DFT results

α-cristobalite SiO2(101) with 4.9 single silanols per nm², reaction La-O-H* + TiCl4 → La-O-TiCl3* + HCl (next cycle's ligand exchange; following O-H* + LaCp3 → O-La(C5H5)2* + CpH and then O-La(C5H5)2* + H2O → O-La(C5H5)(OH)* + CpH and then O-La(C5H5)(OH)* + H2O → O-La(OH)2* + CpH; the grafted La is bonded to two O and two OH of the surface), 1.63 nm² cell by r2SCAN+rVV10 (remark: the starting surface has a lower form) => highest occupied level of the slab (after the step, with any gaseous product gone, relative to vacuum) -7.64 eV, lowest unoccupied level of the slab (after the step, with any gaseous product gone, relative to vacuum) -3.87 eV, change in the cell's outward dipole (after the step, with any gaseous product gone, from the surface before the step) -0.32 e Å